First-principles data

## LaPt3P (P4mm)
DFT-r2SCAN results
interband contribution to ε2 at 3 eV: 13
interband contribution to ε2 at 5 eV: 8.1